Simulation summary

When D022 TaAl₃ in I4/mmm, #139 ((001) biaxial strain, ε = +2%) is calculated with PBEsol, the electronic density of states near the Fermi level (within about 0.2 eV) is 0.178 states/eV per atom, the Fermi velocity averaged over the Fermi surface is 3.115 10⁵ m/s, the strain energy is 12.37 meV atom⁻¹ and the average in-plane stress (σxx + σyy)/2 (tensile > 0) is 6.098 GPa.